Compound & System & Theory & Remark & log10 of the desorption rate constant in s⁻¹ at 200 °C & log10 of the desorption rate constant in s⁻¹ at 300 °C & log10 of the desorption rate constant in s⁻¹ at 400 °C \\
\hline
SiCl$_2$* on tetragonal MoSi$_2$(110) (Mo/Si termination) & - & detailed balance with unit sticking on RPBE//rev-vdW-DF2 & the same calculation in rev-vdW-DF2 missed its lab check on binding energies & -0.5 & 2.5 & 4.5 \\
tmeda adsorbed on Al/Co-terminated CoAl(110) & tmeda: tetramethylethylenediamine & detailed balance with unit sticking on r2SCAN+rVV10//rev-vdW-DF2 & the same calculation in rev-vdW-DF2 missed its lab check on binding energies; the slab's lower magnetic state isn't used & 4.7 & 7.1 & 8.8 \\
SiF3N(CH3)2 adsorbed on Co/Si-terminated CoSi(100) & - & detailed balance with unit sticking on r2SCAN+rVV10//rev-vdW-DF2 & the same calculation in rev-vdW-DF2 missed its lab check on binding energies; the slab's lower magnetic state isn't used & 7.4 & 9.3 & 10.5 \\
Al(CH3CH(CH2)CH3)2Cl adsorbed on Al-terminated θ-CuAl2(001) & - & detailed balance with unit sticking on rev-vdW-DF2 & this method missed its lab check on binding energies & 1.6 & 4.5 & 6.5 \\
Al(N(CH$_3$)$_2$)(CH$_3$)$_2$ fragment on the aluminum/Sc-terminated Al$_3$Sc(111) surface & - & detailed balance with unit sticking on rev-vdW-DF2 & this method missed its lab check on binding energies & 2.5 & 5.4 & 7.4 \\
SiH$_3$N(CH$_3$)$_2$* on Mo(111) & - & detailed balance with unit sticking on optB88-vdW//rev-vdW-DF2 & the same calculation in rev-vdW-DF2 missed its lab check on binding energies; some starts fell apart, so it may be short-lived & -5.8 & -1.6 & 1.2 \\
CH3C(CH3)C(CH3)CH3 adsorbed on Ru(0001) & - & detailed balance with unit sticking on optB88-vdW//rev-vdW-DF2 & the same calculation in rev-vdW-DF2 missed its lab check on binding energies & 6.2 & 8.3 & 9.8 \\
RhF3 adsorbed on Si-terminated MnP-type RhSi(011) (axes b < a < c) & - & detailed balance with unit sticking on RPBE//rev-vdW-DF2 & the same calculation in rev-vdW-DF2 missed its lab check on binding energies & -26.6 & -18.9 & -13.5 \\
H2 adsorbed on Pt(111) & - & detailed balance with unit sticking on rev-vdW-DF2 & this method missed its lab check on binding energies & 11.6 & 11.6 & 11.5 \\
CH$_3$CHCCCH$_2$ adsorption on Ru/Si-terminated CsCl-type RuSi(110) & - & detailed balance with unit sticking on r2SCAN+rVV10//rev-vdW-DF2 & the same calculation in rev-vdW-DF2 missed its lab check on binding energies & -8.6 & -3.7 & -0.3 \\
CH$_3$CH(CH$_3$)OH* on Rh(111) & - & detailed balance with unit sticking on rev-vdW-DF2 & this method missed its lab check on binding energies & 8.3 & 9.7 & 10.6 \\
adsorbed SiH$_2$Cl$_2$ on Si-terminated CoSi$_2$(111) & - & detailed balance with unit sticking on r2SCAN+rVV10//rev-vdW-DF2 & the same calculation in rev-vdW-DF2 missed its lab check on binding energies & 12.4 & 12.9 & 13.2 \\